First-principles data

DD-PBE0 on HSE06 geometries gives N on O's site in HfO2 (Pca21) (charge 0, spin 1/2, on the O site with 3 Hf at a mean 2.10 Å, about C1 symmetry) (remark: the electron may be partly the host's own) a spin population summed over all Hf atoms of -0.01 electrons, a spin population summed over all N atoms of 0.83 electrons and a spin population summed over all O atoms of 0.18 electrons.